Calculated properties

Task: estimate the a collision-limit estimate on r²SCAN-D4//PBE0-D3(BJ) with Lindemann falloff result for the gas-phase reaction SiBr3I → SiBr3 + I (remark: not checked against measurements).
Answer: log10 of an upper bound on the rate constant in s⁻¹ (300 °C, in 100 Pa of N2) -9.0

Task: estimate the a collision-limit estimate on PBE0-D3(BJ) with Lindemann falloff result for the gas-phase reaction HMe-amd → CH3NC(CH3)NH + CH3 (HMe-amd: N,N'-dimethylacetamidine) (remark: not checked against measurements).
Answer: log10 of an upper bound on the rate constant in s⁻¹ (300 °C, in 100 Pa of N2) -11.0

Task: estimate the a collision-limit estimate on ωB97M-V//PBE0-D3(BJ) with Lindemann falloff result for the gas-phase reaction Al(dmap)(CH3)2 → Al(dmap)(CH3) + CH3 (dmap: 1-dimethylamino-2-propoxide) (remark: not checked against measurements).
Answer: log10 of an upper bound on the rate constant in s⁻¹ (300 °C, in 100 Pa of N2) -16.1

Q: What does a collision-limit estimate on r²SCAN-D4//PBE0-D3(BJ) with Lindemann falloff give for the gas-phase reaction HfCp2Cl2 → HfCp2Cl + Cl (remark: not checked against measurements)?
A: The log10 of an upper bound on the rate constant in s⁻¹ (300 °C, in 100 Pa of N2) is -23.6.

Task: estimate the a collision-limit estimate on ωB97M-V//PBE0-D3(BJ) with Lindemann falloff result for the gas-phase reaction Al(C2H5)2(acac) → Al(C2H5)2 + acac (acac: acetylacetonate) (remark: not checked against measurements).
Answer: log10 of an upper bound on the rate constant in s⁻¹ (300 °C, in 100 Pa of N2) -31.6

Task: estimate the a collision-limit estimate on ωB97M-V//PBE0-D3(BJ) with Lindemann falloff result for the gas-phase reaction MoO2Cl2 → MoOCl2 + O (remark: not checked against measurements; unsure, as CCSD(T) disagrees).
Answer: log10 of an upper bound on the rate constant in s⁻¹ (300 °C, in 100 Pa of N2) -33.8

Q: What does a collision-limit estimate on CCSD(T)//PBE0-D3(BJ) with Lindemann falloff give for the gas-phase reaction Al(CH3CH(CH2)CH3)2(CH2CHCH2) → Al(CH3CH(CH2)CH3)(CH2CHCH2) + CH3CH(CH2)CH3 (remark: not checked against measurements)?
A: The log10 of an upper bound on the rate constant in s⁻¹ (300 °C, in 100 Pa of N2) is -7.9.

Task: estimate the a collision-limit estimate on PBE0-D3(BJ) with Lindemann falloff result for the gas-phase reaction NiCl2 → NiCl + Cl (remark: not checked against measurements).
Answer: log10 of an upper bound on the rate constant in s⁻¹ (300 °C, in 100 Pa of N2) -22.8

Task: estimate the a collision-limit estimate on r²SCAN-D4//PBE0-D3(BJ) with Lindemann falloff result for the gas-phase reaction CH3NC(CH3)NCH2 → CH3C(N)NCH2 + CH3 (remark: not checked against measurements).
Answer: log10 of an upper bound on the rate constant in s⁻¹ (300 °C, in 100 Pa of N2) -7.3

Task: estimate the a collision-limit estimate on PBE0-D3(BJ) with Lindemann falloff result for the gas-phase reaction cyclo[C(CH2CH3)CH2CH2CH2CH] → cyclo[C(CH2)CH2CH2CH2CH] + CH3 (remark: not checked against measurements).
Answer: log10 of an upper bound on the rate constant in s⁻¹ (300 °C, in 100 Pa of N2) -8.7

Q: What does a collision-limit estimate on r²SCAN-D4//PBE0-D3(BJ) with Lindemann falloff give for the gas-phase reaction Al(CH3CH(CH2)CH3)I2 → Al(CH3CH(CH2)CH3)I + I (remark: not checked against measurements)?
A: The log10 of an upper bound on the rate constant in s⁻¹ (300 °C, in 100 Pa of N2) is -13.4.

Task: estimate the a collision-limit estimate on ωB97M(2)//PBE0-D3(BJ) with Lindemann falloff result for the gas-phase reaction Al(CH3CH(CH2)CH3)F2 → Al(CH3CHCH2)F2 + CH3 (remark: not checked against measurements).
Answer: log10 of an upper bound on the rate constant in s⁻¹ (300 °C, in 100 Pa of N2) -12.2

Task: estimate the a collision-limit estimate on r²SCAN-D4//PBE0-D3(BJ) with Lindemann falloff result for the gas-phase reaction CuI → Cu + I (remark: not checked against measurements).
Answer: log10 of an upper bound on the rate constant in s⁻¹ (300 °C, in 100 Pa of N2) -18.1

Q: What does a collision-limit estimate on CCSD(T)//PBE0-D3(BJ) with Lindemann falloff give for the gas-phase reaction Al(dmap)I2 → Al(dmap)I + I (dmap: 1-dimethylamino-2-propoxide) (remark: not checked against measurements)?
A: The log10 of an upper bound on the rate constant in s⁻¹ (300 °C, in 100 Pa of N2) is -16.5.

Q: What does a collision-limit estimate on PBE0-D3(BJ) with Lindemann falloff give for the gas-phase reaction Ru(EtCp)(dmpd) → Ru(EtCp) + dmpd (dmpd: 2,4-dimethylpentadienyl) (remark: not checked against measurements)?
A: The log10 of an upper bound on the rate constant in s⁻¹ (300 °C, in 100 Pa of N2) is -23.6.

Task: estimate the a collision-limit estimate on ωB97M(2)//PBE0-D3(BJ) with Lindemann falloff result for the gas-phase reaction MoO2Br2 → MoO2Br + Br (remark: not checked against measurements).
Answer: log10 of an upper bound on the rate constant in s⁻¹ (300 °C, in 100 Pa of N2) -16.5